First-principles data

Zr₂CoGe₂ (C2/m), (010)-oriented surface, 7.9 Å thick / r2SCAN+rVV10 / work function Φ 4.35 eV